| crystal | space group | system | functional | remark | result |
|---|---|---|---|---|---|
| CoAl3 | P-1 | neutral Co-on-Al antisite (site 1 of 7), 32-atom cell, Co-rich | HSE06 | doubtful: it includes the strain energy of another functional's geometry | formation energy E_f -0.16 eV |
| InGaP₂ | P3m1 | (112̄0) face, 4.0 Å slab | rev-vdW-DF2 | - | ionization potential (IP) 5.79 eV |
| Ta₂NbW₄ | Cm | Hf dopant on a Ta site (Hf_Ta) (8-fold site), sublattice concentration 1/8 | vdW-DF-cx | - | average DOS within approximately ±0.4 eV of the Fermi level 0.702 states/eV per atom |
| Sc₅Co₄Sn | P4/mmm | (110) face, 4.3 Å slab | HSE12s | - | magnetic moment per atom 0.39 Bohr magnetons per atom |